Simulation summary

ordered LaP₀.₈Sb₀.₂ (space group C2/m, #12), (1 0 0) face, 18.6 Å thick film
functional: vdW-DF-cx
calculated E_gap: 0.00 eV

HfRuFeGa (space group F4̄3m, #216)
functional: PBEsol
frequency of the lowest Γ-point optical mode (negative values denote imaginary frequencies): 180.6 cm-1

CsPbIBr2 (space group Pmn21)
functional: r²SCAN
electron band mass: 0.70 mₑ

La₆AgAu₃ (space group Amm2, #38)
functional: BEEF-vdW
E_form: -0.52 eV atom⁻¹

CrIr2Rh (space group Ama2), (100) surface, 8.5 Å film
functional: r²SCAN
near-Fermi-level density of states (DOS, window half-width ≈ 0.2 eV): 1.026 states/eV per atom
spin polarization ratio near the Fermi energy: 25.54 %
maximum site-projected spin moment: 3.142 Bohr magnetons

EuMg₂Sb₂ (space group P3̄m1, #164), neutral magnesium-on-europium antisite defect (Mg_Eu), 30-atom simulation cell
functional: HSE06
remark: doubtful
near-Fermi-level density of states (DOS, window half-width ≈ 0.4 eV): 0.010 states/eV per atom

K2MgC2O6 (space group R-3m), neutral Mg vacancy, 44-atom cell
functional: LDA
remark: doubtful: the moment doesn't fit the electron count, so bands are partly filled on this k-mesh
net magnetic moment of the simulation cell (spin only): 1.364 Bohr magnetons
maximum site-projected spin moment: 0.073 Bohr magnetons

PtSnS (space group Pca2₁, #29), (1 0 0) face, 9.2 Å thick film
functional: r²SCAN
remark: doubtful: this method may have relaxed the cell to another structure than the given one
calculated E_gap: 0.21 eV

ZrIrGa₂ (space group Cmcm, #63), (0 0 1) face, 12.8 Å thick film
functional: HSE06
remark: doubtful
near-Fermi-level density of states (DOS, window half-width ≈ 0.2 eV): 0.200 states/eV per atom

TiSnPt₂Se₈ (space group Cm, #8)
functional: HSE06+D3
calculated E_gap: 1.02 eV

Pt₂AgGa₂ (space group P4/mbm, #127), (1 0 0) face, 11.1 Å thick film
functional: PBEsol
near-Fermi-level density of states (DOS, window half-width ≈ 0.2 eV): 0.293 states/eV per atom

InSn₃Bi (space group P2₁/m, #11), (0 1 0) face, 6.0 Å thick film
functional: HISS+SOC
near-Fermi-level density of states (DOS, window half-width ≈ 0.2 eV): 0.381 states/eV per atom

Rh₇In₃ (space group C2/m, #12)
functional: HSE06
calculated E_gap: 0.00 eV

BaInTaO₅ (space group C2/c, #15), (1 1 0) face, 11.0 Å thick film
functional: PBEsol
calculated E_gap: 2.59 eV

CoTaNbSe6 (space group Cm)
functional: rev-vdW-DF2
V/N: 21.4 Å³/atom

Mg₂Y₃In (space group P3̄m1, #164)
functional: rev-vdW-DF2
remark: doubtful: it includes the strain energy of another functional's geometry
E_form: -0.28 eV atom⁻¹

ScNbAs (space group P4/nmm), Mo substituting for Nb, 1 in 8
functional: mBEEF
near-Fermi-level density of states (DOS, window half-width ≈ 0.4 eV): 0.594 states/eV per atom

Fe2As2SbP (space group C2/m)
functional: PBEsol+DMFT
long-time d-shell moment in the paramagnet (maximum over sites): 0.507 Bohr magnetons
largest instantaneous d-electron local moment: 1.712 Bohr magnetons
m*/m_band: 1.547

La5Pd2Ga (space group Fmmm), neutral Ga interstitial, 32-atom cell, from the pure elements
functional: MS0
remark: doubtful: it includes the strain energy of another functional's geometry
E_form: -0.36 eV

zircon-type ScVO₄ (space group I4₁/amd, #141), (1 1 0) face, 9.6 Å thick film
functional: vdW-DF3-opt2
electron affinity (EA): 5.34 eV

wurtzite-derived ZnSiN₂, substitutional indium on the zinc site (In_Zn), 1 out of 8
functional: OFR2
calculated maximum gap around the Fermi energy: 2.780 eV
calculated energy separation between the highest filled and lowest empty states: 0.000 eV

Pd₃NiSe₄ (space group P4₂/m, #84)
functional: rVV10
remark: doubtful: the average over energy may be far from the value at the Fermi level itself, and can even change the other way
near-Fermi-level density of states (DOS, window half-width ≈ 0.4 eV): 0.605 states/eV per atom

ordered Zr₀.₅Ti₀.₅PtSi (space group Pmc2₁, #26), (0 1 0) face, 7.4 Å thick film
functional: r²SCAN
avg. NN distance rNN: 2.509 Å
film thickness (nucleus to nucleus): 6.079 Å
minimum interatomic distance: 2.355 Å

ordered Ta₀.₆Nb₀.₄W (space group P2/m, #10), neutral tungsten-on-tantalum antisite defect (W_Ta) (next to 1 Nb, 3 Ta and 4 W), 40-atom simulation cell
functional: HSE06
near-Fermi-level density of states (DOS, window half-width ≈ 0.4 eV): 0.649 states/eV per atom